First-principles data

Formula	Symmetry	Case	Functional	Remark	Result	expt.
TiPt₂S₂Se₄	-	two-dimensional (2D) nanosheet, uniaxially strained by +1% along a shortest lattice vector	SCAN	doubtful	ionisation energy 5.9 eV	-
WO3	Pm-3m	-	DFT-PBE	doubtful	ΔEf -2.1 eV/atom	formation enthalpy -843 kJ/mol, or -2.18 eV/atom (ReO3 type)
SnGe₂SiO₈	Imm2, #44	at 4 GPa	vdW-DF-C09	-	hole eff. mass (directional harmonic avg.) 1.315 m_0	-
Hf₃Sn₃N₈	R3̄m, #166	-	DFT-PBEsol	-	unit-cell parameter a 6.395 Å; c 15.57 Å; ρ 9.066 g/cc; average nearest-neighbor distance ⟨dNN⟩ 2.114 Å; minimum first-shell distance around Hf 2.171 Å; longest Hf–X distance (X = first-shell neighbor) 2.176 Å	-
2H-SiC	-	input structure: wurtzite (B4)	DFT (LDA)	doubtful: it includes the strain energy of another functional's geometry	E − E(P63mc, form 1) 3.47 meV per atom	-
RuIrO₄	Cmmm, #65	-	MACE-MPA-0 (machine-learned potential)	-	bulk modulus K 254 GPa	-
YAlN₂	P3m1, #156	-	PET-OMAD-S (machine-learned potential)	-	ΔEf -1.3 eV/atom	-
HfSnS₄	Cmmm, #65	ε_biax = +1.5% in the (001) plane	DFT-PBEsol	-	unit-cell parameter a 8.578 Å; unit-cell edge length b 8.718 Å; c 3.676 Å; ρ 5.139 g/cc; average nearest-neighbor distance ⟨dNN⟩ 2.497 Å; minimum first-shell distance around S 2.489 Å	-
GaAlAs₂	P3m1, #156	ε_biax = -1% in the (0001) plane	DFT-PBEsol	-	E_strained − E_unstrained 2.457 meV per atom; average in-plane stress (tensile positive) -1.695 GPa	-
wolframite-type ScTaO₄	P2/c, #13	-	DFT-PBEsol	-	ρ 6.950 g/cc; average nearest-neighbor distance ⟨dNN⟩ 1.951 Å; unit-cell parameter a 4.797 Å; unit-cell edge length b 5.671 Å; c 5.093 Å; β angle of the conventional unit cell 91.41 °	-
Zn₂SeTe	P3m1, #156	uniaxially strained by +3% along [0001], zero transverse strain	SevenNet-l3i5 (machine-learned potential)	without LO-TO splitting	ω_max(Γ) 177 cm-1	-
MoSi2-type Hf₂Cu	-	ε_biax = +1.6% in the (001) plane	DFT-r2SCAN	-	out-of-plane strain ε⊥ for the (001) orientation -1.697 %	-